Computed values

| Crystal | System | Theory | Remark | C_Q (e²qQ/h) of ¹⁷O [MHz] |
|---|---|---|---|---|
| amorphous InGaZnO4 (cooled at 3 K/ps) | O atom (bonded to 4 In; to 4 In and 1 Zn without the defect; 2.61 Å from the defect) at an O vacancy holding one H (charge +1; as H on metal; the missing O was bonded to 2 In and 1 Ga; nearest metals Ga at 1.9 Å, In at 2.0 Å, In at 2.4 Å, Ga at 3.3 Å and Zn at 3.4 Å) | HSE06 on r2SCAN geometries | such values missed their lab check; a learned potential made the glass | 3.14 |